## AuLaSrSi3 (space group Amm2)
PBE results
calculated E_gap: 0.00 eV

## NiO, sheet, +2% biaxial strain in its plane
PBE results
magnetization M: 0.60 μ_B/atom